A V(Mg) center in Cd2Mg2SeTe3 [C2, monoclinic] was studied in DD-RSH-CAM (remark: further charges may be stable), where its transition level above valence band (-1/-2) equals 1.25 eV and its transition level below conduction band (-1/-2) equals 1.63 eV.

A random solid solution of Ge0.95Cd0.05Se [Pnma, orthorhombic] was studied in r2SCAN+rVV10, where its mixing energy equals 10.8 meV/atom, its interaction parameter equals 0.456 eV per shared site, its density equals 5.38 g/cm³ and its volume above Vegard's law equals -1.1 %.

Paired N-on-P and P-on-N antisites in N7P3Sr3 [P2/c, monoclinic] (charge: 0) was studied in r2SCAN, where its energy to exchange two nearby atoms equals 7.98 eV.

Within r2SCAN, chalcopyrite AgAlS2 [I-42d] is found to have a formation energy of -0.91 eV/atom.

Within r2SCAN with HSE06 band edges, a Pm(K) center in GeI6K2O18 [R-3, rhombohedral] (remark: further charges may be stable) is found to have a zero phonon line (hole capture at charge 0) of 2.62 eV, a relaxation energy (hole capture at charge 0) of 1.29 eV, a mean phonon energy (hole capture at charge 0) of 41 meV, a lower bound on the Huang Rhys factor (hole capture at charge 0) of 31.9, a classical barrier to nonradiative capture (hole capture at charge 0) of 0.34 eV and an emission peak if radiative (hole capture at charge 0) of 1.33 eV.

A N(O) center in BaGeO6Te [P-6c2, hexagonal] was studied in r2SCAN with HSE06 band edges, where its transition level above valence band (+1/0) equals 1.31 eV, its transition level below conduction band (+1/0) equals 3.64 eV, its transition level above valence band (0/-1) equals 2.91 eV and its transition level below conduction band (0/-1) equals 2.04 eV.

Al on Si's site next to N on O's site in ZrSiO4 [I41/amd] was studied in PBE0 (remark: the host may rearrange around N_O(+4)), where its binding energy (positive if they attract) (Al_Si(-1) + N_O(+4) → Al_Si–N_O(+3)) equals 3.83 eV.

Au2GeS3 [Cmc21, orthorhombic] was studied in HSE06, where its calculated layer band gap equals 2.34 eV.

An As(S) center in BRbS3 [P21/c, monoclinic] (atomic position 4e: 0.43, 0.68, 0.67) was studied in r2SCAN with HSE06 band edges, where its unpaired electrons (charge +1) equals 0.00, its unpaired electrons (charge 0) equals 1 and its unpaired electrons (charge -1) equals 0.00.

The (Ge(Y)–V(Y)) defect complex in cubic O3Y2 [Ia-3, cubic] was studied in HSE06 (remark: Ge_Y–v_Y(-4) may not be converged; shallow levels aren't counted), where its lowest stable charge equals -4 e.

Within PBE0, the (F(O)–V(Zr)) defect complex in monoclinic O2Zr [P21/c, monoclinic] (remark: the host may rearrange around F_O–v_Zr(0); F_O–v_Zr can rearrange into a lower defect) is found to have a transition level above valence band (0/-3) of 2.18 eV.

Within HSE06, a La(Sr) center in O3SnSr [Imma, orthorhombic] (remark: further charges may be stable; The perfect crystal gains by a distortion that a defect or a carrier set off in another calculation, so it is probably unstable at 0 K, and these numbers are for the undistorted form) is found to have a transition level above valence band (+1/0) of 3.45 eV and a transition level below conduction band (+1/0) of 0.02 eV.

The (112) surface of SrAu2InAl [P4/nmm] (ending in Al over Au) was studied in r2SCAN, where its surface energy equals 0.77 J/m2.

A random alloy of Ti5Ge0.75Ga2.25 [P63/mcm] was studied in r2SCAN, where its mean nearest neighbour distances (Ti–Ge) equals 2.70 Å, its mean nearest neighbour distances (Ti–Ga) equals 2.71 Å, its mean nearest neighbour distances (Ge–Ge) equals 3.16 Å, its mean nearest neighbour distances (Ge–Ga) equals 3.12 Å and its mean nearest neighbour distances (Ga–Ga) equals 3.08 Å.

A (211)-oriented surface of Ge2Mg4Sr [P42/mnm, tetragonal] (terminated by Mg over MgGe) was studied in r2SCAN, where its outer atoms move out from slab middle (Mg) equals 0.03 Å.

Within HSE06, a random solid solution of As2S0.312Se2.688 [P21/c, monoclinic] is found to have a gaps to the conduction edge at other points (near k = (0.23, 0.31, −0.28)) of 2.10 eV and a gaps to the conduction edge at other points (Γ) of 2.10 eV.

The (131) surface of MnCoB3 [Cmcm] (ending in CoB3 over Mn) was studied in r2SCAN, where its moment within spheres of topmost atoms (Co) equals 0.95 μB and its moment within spheres of topmost atoms (Mn) equals 2.92 μB.

A random solid solution of Ge0.75V0.25S [Pnma, orthorhombic] was studied in r2SCAN+rVV10 (remark: The cell didn't keep the structure that is given, since its atoms moved up to 1.7 Å from their sites and it was strained by 5%, so its values are those of a distorted form), where its mixing energy equals 98.3 meV/atom, its interaction parameter equals 1.048 eV per shared site, its net spin moment equals 0.00 μB/atom, its density equals 4.11 g/cm³ and its volume above Vegard's law equals 2.4 %.

A Cs(Tm) center in CsS2Tm [R-3m, rhombohedral] was studied in r2SCAN+rVV10 with HSE06 band edges (remark: further charges may be stable; 4f levels left out), where its transition level above valence band (-1/-2) equals 1.21 eV and its transition level below conduction band (-1/-2) equals 1.79 eV.

Within r2SCAN, a (10-1)-oriented surface of AsAuO4 [C2/c, monoclinic] (terminated by O over O and AuAs) is found to have a filled surface states above valence top of 0.20 eV and a tensile surface stress averaged over directions of -1.1 N/m.

A V(O) center in Sr-hardystonite (O7Si2Sr2Zn) (atomic position 4e: 0.36, 0.86, 0.74) was studied in r2SCAN with HSE06 band edges (remark: further charges may be stable), where its unpaired electrons (charge +2) equals 0.00, its unpaired electrons (charge +1) equals 1 and its unpaired electrons (charge 0) equals 0.00.

A H(i) center in Au2O4Sr [I41/a, tetragonal] was studied in r2SCAN with HSE06 band edges, where its zero phonon line (hole capture at charge 0) equals 2.40 eV, its relaxation energy (hole capture at charge 0) equals 0.30 eV, its mean phonon energy (hole capture at charge 0) equals 60 meV, its lower bound on the Huang Rhys factor (hole capture at charge 0) equals 5.0, its classical barrier to nonradiative capture (hole capture at charge 0) equals 3.72 eV and its emission peak if radiative (hole capture at charge 0) equals 2.10 eV.

A neutral As vacancy in TbAgAs2 [Pnma] (site 4c at 0.0 0.25 0.71, As-rich) was studied in r2SCAN, where its formation energy equals 1.00 eV.

A V(Zn) center in MgO8Zn7 [Cm, monoclinic] (2a site at (0.09, 0, 0.67)) was studied in HSE06, where its transition level above valence band (+2/+1) equals 0.45 eV, its transition level below conduction band (+2/+1) equals 2.36 eV, its transition level above valence band (+1/-1) equals 0.71 eV, its transition level below conduction band (+1/-1) equals 2.10 eV, its transition level above valence band (-1/-2) equals 1.30 eV and its transition level below conduction band (-1/-2) equals 1.52 eV.